CsTlO2 (P63/mmc, no. 194)
functional: r2SCANh
calculated band-gap energy: 2.10 eV

Mg2Ge3O8 (P63mc, no. 186)
functional: r²SCAN
shear modulus G: 79 GPa
E: 204 GPa

LaAgIn5 (P4/mmm, no. 123)
functional: GGA-PBEsol
total magnetic moment per atom: 0.00 μB per atom

LiCa3Ga3 (C2/m, no. 12)
functional: r²SCAN
formation energy from the elements: -0.44 eV atom⁻¹

CuIn2Se4 (I-4, no. 82)
functional: r²SCAN
formation energy from the elements: -0.51 eV atom⁻¹

Ca4PdO6 (R-3c, no. 167)
functional: AMSET without the carriers' screening of phonons (r2SCAN's bands fitted to HSE06's, with spin-orbit coupling)
ratio of POP to total scattering rate for holes in the pristine crystal at T = 900 K: 98 %
p-type power factor anisotropy at 900 K (AMSET, best-axis peak over worst-axis value at the same doping): 1.2
p-type PF_max (AMSET, best axis, 900 K): 1.6 μW/(cm K²)
AMSET-predicted p-type electrical conductivity at a carrier density of 10¹⁹ cm⁻³ and T = 900 K: 0.00 S/cm
AMSET-calculated mobility at 900 K for a hole concentration of 10¹⁹ cm⁻³: 0.0 cm2/V·s

Pt2Te (P63/mmc, no. 194)
functional: Eliashberg theory (on r2SCAN's linear response, with PBEsol's spin-orbit correction)
λep⟨(ħω)²⟩: 78.5 meV²
Allen-Dynes logarithmic average frequency ωln (r2SCAN, any SOC correction included): 10.9 meV

Ni4O(PO4)2 (P21/c)
functional: r2SCAN+U
shear modulus G: 63 GPa
E: 165 GPa

Al4Sb3P (I-42m, no. 121)
functional: r2SCAN+rVV10
formation energy from the elements: -0.33 eV atom⁻¹

CaLaN4 (P4/mmm, no. 123)
functional: r²SCAN
site magnetic moment (max.): 0.19 μB
volume magnetization μ0M: 0.00 T
absolute DOS spin polarization at EF: 0.00 %
E(lowest non-FM order) − E(FM): -8 meV per magnetic atom

Ag7Hf6F31 (R-3, no. 148)
functional: r2SCAN0
total magnetic moment per atom: 0.00 μB per atom

BaZnCl4 (Pnna)
functional: r2SCANh
total magnetic moment per atom: 0.00 μB per atom

NiPdGe2 (P21/m, no. 11)
functional: isotropic Eliashberg theory in r2SCAN
isotropic Eliashberg Tc: 0.0 K

HfZr2Co9(0001) (R-3m, no. 166)
functional: r²SCAN
surface energy σ: 2.28 J/m2

thortveitite-type In2Si2O7, temperature: 300
functional: Boltzmann equation in the hybrid HSE06
mean phonon thermal conductivity at 300 K from Boltzmann transport with the HSE06 hybrid functional: 9.00 W m-1 K-1
lattice thermal conductivity along the least conductive direction at 300 K (BTE, HSE06): 7.93 W m-1 K-1
κL,max/κL,min at 300 K (HSE06, BTE): 1.34
mean frequency-normalised phonon linewidth at 300 K from HSE06 Boltzmann transport: 1.64 %
relative weight of the Wigner coherence term in κ_lat at 300 K (BTE with the HSE06 hybrid functional): 2.91 %

HfTi3N4 (Pm-3m, no. 221)
functional: r²SCAN
fraction of the positive contribution to thermal expansion canceled by modes with negative Grüneisen parameters at 300 K (r2SCAN): 0.00 %
fully quasi-harmonic mean linear thermal expansivity at T = 300 K computed with r2SCAN: 8.7 ×10⁻⁶ K⁻¹
thermally induced film stress on silicon per unit temperature difference (from the r2SCAN expansion coefficient): 3.42 MPa/K